evGW0@r²SCAN gives ZnBi2PbO6 [R3] a calculated bandgap of 2.53 eV.

DFT (PBEsol) gives Fe3Sn [P6_3/mmc, no. 194] (120° spin configuration) a mean NN distance of 2.498 angstrom.

hybrid DFT (HSE06) gives Hf2MnCo3 [P63/mmc] (remark: not the ground state) a density of electronic states g(E) within roughly 0.4 eV on either side of the Fermi level of 0.439 states/eV per atom, an electron spin polarization in an energy window around EF of -0.44 % and a maximum local spin moment of 3.417 μB.

DFT (PBEsol) predicts that TaNb2Ni2Al7 [Cm, no. 8] has a volume of 14.9 A^3/atom.

DFT (PBEsol) gives BaAl2ZrO6 [P2_1/c, no. 14] (+2.4% (001) biaxial strain) (remark: doubtful) a direction-averaged hole mass mh (harmonic mean) of 1.654 m_e.

rVV10 gives C26H18Se2 [P-1, no. 2] (at p = 1 GPa) a minimum optical phonon frequency ω_min at the Γ point (imaginary modes negative) of 36.68 1/cm.

hybrid DFT (HSE06) gives La2YO2 [I4/mmm, no. 139] (+2.4% axial strain in the [100] direction) a density of electronic states g(E) within roughly 0.2 eV on either side of the Fermi level of 0.741 states/eV per atom.

DFT (PBEsol) gives Cu4ZnCdSn2S8 [C2, no. 5] (+2% (001) biaxial strain) a volume of 20.5 A^3/atom.

DFT (r2SCAN) predicts that NaLaCu2I6 [R-3, no. 148] has a volume of 38.7 A^3/atom.

SevenNet-0 (machine-learned potential) predicts that Cr8Al [C2/m, no. 12] has a bulk modulus of 195 GPa.

DFT (PBEsol) gives In3P2Sb [I4/mmm, no. 139] an E_form of 0.05 eV/atom.

DFT (PBEsol) predicts that Mg2IrRhZn4 [Amm2, no. 38] has a minimum optical phonon frequency ω_min at the Γ point (imaginary modes negative) of 55.12 1/cm.

DFT (r2SCAN) gives Na2PdSe2 [Cmc21] a volume of 22.4 A^3/atom.

DFT (LDA) predicts that Sc6GeTe4S [C2/m, no. 12] has a volume of 22.0 A^3/atom.

hybrid DFT (HSE06) gives Y3FeIn5 [P-62m, no. 189] (remark: not the ground state) a calculated bandgap of 0.00 eV.

N12 predicts that CoPtGa8 [Cmmm, no. 65] (remark: doubtful: it includes the strain energy of another functional's geometry) has an E_form of -0.21 eV/atom.